Computed values

TaAlSr2O6 [P4/mmm], +2% (001) biaxial strain | GGA-PBEsol | strain energy per atom 11.09 meV/atom | average in-plane stress (tensile positive) 7.394 GPa
cubic ZrBaO3 [Pm-3m], -1.6% uniaxial deformation along [110] | rigid-ion Morse (force field) | strain energy per atom 2.867 meV/atom | σ (uniaxial, tension positive) -3.892 GPa
Sn3SiO8 [Cmmm], +2% (100) biaxial strain | GGA-PBE (remark: doubtful) | strain energy per atom 12.68 meV/atom
Cu2Cr6CN [Fm-3m], +3.6% (111) biaxial strain | CHGNet 0.3.0 (machine-learned potential) | strain energy per atom 16.63 meV/atom | average in-plane stress (tensile positive) 6.441 GPa
alpha-V2O5 [Pmmn], +3% biaxial strain in the (100) plane | SevenNet-0 (machine-learned potential) (remark: doubtful: it relaxed to a cell whose proportions differ from the given one's by over 8%) | strain energy per atom 4.957 meV/atom | average in-plane stress (tensile positive) 1.799 GPa
In2CdSe4 [P-42m], -2.4% uniaxial deformation along [100] | PBE+D3(BJ) | strain energy per atom 1.283 meV/atom | σ (uniaxial, tension positive) -0.516 GPa
Al3GaSc2N6 [Cm], -1% uniaxial deformation along [100] | MACE-MPA-0 (machine-learned potential) | strain energy per atom 0.656 meV/atom | σ (uniaxial, tension positive) -2.195 GPa
Ba2SrTi3O9 [Cmmm], +1.2% uniaxial strain along [100] | GGA-PBEsol | strain energy per atom 1.468 meV/atom | σ (uniaxial, tension positive) 3.408 GPa
β-Si3N4, -2.4% (0001) biaxial strain | non-SCC DFTB (tight binding) | strain energy per atom 23.97 meV/atom | average in-plane stress (tensile positive) -15.61 GPa
3C-SiC [F-43m], +1% biaxial strain in the (001) plane | PET-OMat-S (machine-learned potential) | strain energy per atom 2.699 meV/atom | average in-plane stress (tensile positive) 4.077 GPa
Al3InP2As2 [Pm], +1.6% (001) biaxial strain | SevenNet-0 (machine-learned potential) | strain energy per atom 4.895 meV/atom | average in-plane stress (tensile positive) 2.062 GPa
In6P3As2Sb [P3m1], -1% biaxial strain in the (0001) plane | MACE-MPA-0+D3(BJ) (machine-learned potential) | strain energy per atom 1.956 meV/atom | average in-plane stress (tensile positive) -1.127 GPa
Sb8Te3Se9 [Pm], +0.5% uniaxial deformation along [010] | PBE+D3(BJ) | strain energy per atom 0.123 meV/atom | σ (uniaxial, tension positive) 0.295 GPa
ZnCdCa [Ima2], -3% (001) biaxial strain | GGA-PBE (remark: doubtful) | strain energy per atom 14.35 meV/atom
Ti4H5 [P-42m], +1.5% biaxial strain in the (001) plane | CHGNet 0.3.0 (machine-learned potential) | strain energy per atom 0.255 meV/atom | average in-plane stress (tensile positive) 0.210 GPa
Cd2AsBr, ultrathin sheet, uniaxially strained in-plane by +2.4%, normal to a shortest lattice vector | PET-OMat-S (machine-learned potential) | strain energy per atom 2.134 meV/atom | in-plane uniaxial stress (+ tensile, − compressive) 0.649 N/m